First-principles data

When HfMn₃Fe₃SiGe₅ (space group P2) ((100) in-plane biaxial strain of +0.8%) is calculated with MACE-MPA-0 (machine-learned potential), the energy relative to the unstrained cell is 1.532 meV/atom and the mean in-plane stress, positive in tension is 2.191 GPa. When Zn₄Te₂SSe (space group C2) (atomic ordering with C2 symmetry) is calculated with AM05, the hole mass (harmonic mean over directions) is 0.280 m_e and the energy relative to the Amm2 order is -2.026 meV/atom. We ran PBE0 on Y2Ga3AlN6 (space group P3m1) (on the lattice of Sc2Ga3AlN6) and found that its calculated smallest direct gap is 3.005 eV. We ran RPBE on MgMnF4 (space group Cmmm) (remark: doubtful) and found that its hole mass (harmonic mean over directions) is 5.411 m_e.